DFT results

La2Ir3Al in R-3m
functional: r2SCAN
formation energy from the elements: -0.9 eV/atom

Ca7Zn24PdO32 in P1
functional: B3LYP
formation energy from the elements: -1.9 eV/atom

tetragonal Be4Ni5Zn in P4/mmm
functional: r2SCAN
formation energy from the elements: -0.4 eV/atom

rhombohedral InNi2O6Sb in R3
functional: r2SCAN
formation energy from the elements: -1.5 eV/atom

orthorhombic GaHf in Pnma
functional: r2SCAN
formation energy from the elements: -0.6 eV/atom

rhombohedral CrO28Ti3V8 in R-3
functional: r2SCAN
formation energy from the elements: -2.6 eV/atom

orthorhombic CuPd2Sn in Pmma
functional: r2SCAN
formation energy from the elements: -0.3 eV/atom

FeNb3S6 in P6322
functional: r2SCAN
formation energy from the elements: -1.2 eV/atom